Simulation summary

LAK + defect scattering theory gives an aluminum-on-tungsten antisite defect (AlW) in Al₅W in P6₃22, No. 182 (remark: not checked against measurements; only the initial slope, as a whole at.% may add far less) a residual resistivity in the dilute limit (averaged over directions) of 111 μΩ cm per at.%.
RPBE + a Boltzmann size-effect model predicts that ScCu₂ in I4/mmm, No. 139 (orientation-averaged, single crystal, diffuse surface scattering (p = 0)) (remark: not checked against measurements; its bulk resistivity comes from a calculation that missed its lab check) has a square-wire resistivity at 295 K (5 nm wide) of 41.1 μΩ cm, a square-wire resistivity at 295 K (10 nm wide) of 26.5 μΩ cm, a square-wire resistivity at 295 K (20 nm wide) of 19.1 μΩ cm and a square-wire resistivity at 295 K (50 nm wide) of 14.8 μΩ cm.